When Cs₃KCuCl₅ (space group No. 99) is calculated with rev-vdW-DF2, the heat of formation is -1.79 eV atom⁻¹.
We ran r2SCAN on La₂PdAu (space group No. 11) and found that its heat of formation is -0.87 eV atom⁻¹.
We ran optB86b-vdW on TlPb2O2Br3 (space group C2/m) and found that its heat of formation is -0.92 eV atom⁻¹.
We ran r2SCAN on BaPr₃Ni₄ (space group No. 13) (spin-unpolarized) and found that its heat of formation is -0.12 eV atom⁻¹.
When Ca₂La₃H₁₃ (space group No. 12) is calculated with r2SCAN, the heat of formation is -0.69 eV atom⁻¹.
We ran r2SCAN on defect chalcopyrite HgAl₂S₄ and found that its heat of formation is -0.99 eV atom⁻¹.
When K₂Ag₂ZrTe₄ (space group No. 21) is calculated with r²SCAN+rVV10, the heat of formation is -0.86 eV atom⁻¹.
We ran r2SCAN on Er₂ScNi₂ (space group No. 148) and found that its heat of formation is -0.38 eV atom⁻¹.
We ran r2SCAN on KLiZnO₂ (space group No. 119) and found that its heat of formation is -1.68 eV atom⁻¹.
When CoIr3 (space group Pm-3m) is calculated with r2SCAN, the heat of formation is 0.04 eV atom⁻¹.
We ran r2SCAN on ordered W₀.₈Mo₀.₂C (space group No. 38) and found that its heat of formation is -0.17 eV atom⁻¹.
When BaMo₄P₃ (space group No. 123) is calculated with PBE, the heat of formation is -0.40 eV atom⁻¹.